DFT results

- dissociation of Mo(C₆H₆)(NH₃)* into Mo(NH₃)* and C₆H₆* on Mo/N-terminated β-Mo₂N(001): harmonic transition-state theory on rev-vdW-DF2 (remark: this method missed its lab check on barriers) 300 °C reverse rate constant per site at unit coverages, log10(k/s⁻¹) 2.4
- reaction Al(CH3)* + H* → Al* + CH4* on Al-terminated θ-CuAl2(001): harmonic transition-state theory on r²SCAN+rVV10//rev-vdW-DF2 (remark: the same calculation in rev-vdW-DF2 missed its lab check on barriers) 300 °C reverse rate constant per site at unit coverages, log10(k/s⁻¹) -5.0
- dissociation of adsorbed SiH₂I₂ into SiH₂I* and I* on Si-terminated C54 TiSi₂(111): harmonic transition-state theory on optB88-vdW//rev-vdW-DF2 (remark: the same calculation in rev-vdW-DF2 missed its lab check on barriers; it probably has a faster way to split) 300 °C reverse rate constant per site at unit coverages, log10(k/s⁻¹) 1.4, log10 of the reaction probability per gas-surface collision at 300 °C -2.9
- the reaction HI* → H* + I* on Si-terminated tetragonal MoSi2(112) precovered with 14.5 O per nm², 1.24 nm² cell: harmonic transition-state theory on RPBE//rev-vdW-DF2 (remark: the surface itself rearranges; the layer has a lower arrangement that the search missed; may include a further rebuilding of the surface; the products may have a lower form, or attract) 300 °C reverse rate constant per site at unit coverages, log10(k/s⁻¹) -0.8
- adsorbed NbI₅ + adsorbed Si → adsorbed NbI₄ + adsorbed SiI on Si-terminated NbSi₂(101̄2): harmonic transition-state theory on r²SCAN+rVV10//rev-vdW-DF2 (remark: the same calculation in rev-vdW-DF2 missed its lab check on barriers; the surface itself rearranges; a pose with a barely broken bond is lower; only an estimate, as no saddle converged) 300 °C reverse rate constant per site at unit coverages, log10(k/s⁻¹) -7.3
- the reaction SiBr* → Br* + Si* on Mo(110) precovered with 14.3 Si per nm², 1.12 nm² cell: harmonic transition-state theory on r²SCAN+rVV10//rev-vdW-DF2 (remark: the same calculation in rev-vdW-DF2 missed its lab check on clean surfaces' barriers; the surface itself rearranges; the layer rearranges into a higher form than its reference, and a lower one may exist; a lower path, on which other bonds change too, may exist) 300 °C reverse rate constant per site at unit coverages, log10(k/s⁻¹) 3.3
- the reaction NO* → N* + O* on Si-terminated CoSi2(111): harmonic transition-state theory on r²SCAN+rVV10//rev-vdW-DF2 (remark: the same calculation in rev-vdW-DF2 missed its lab check on barriers; the surface itself rearranges) 300 °C reverse rate constant per site at unit coverages, log10(k/s⁻¹) -4.8
- SiH₂Cl₂(ads) → SiH₂Cl(ads) + Cl(ads) on the Ru(0001) surface: harmonic transition-state theory on RPBE//rev-vdW-DF2 (remark: it probably has a faster way to split; no saddle was found on the path; a reactant or product has no intact minimum) 300 °C reverse rate constant per site at unit coverages, log10(k/s⁻¹) -10.2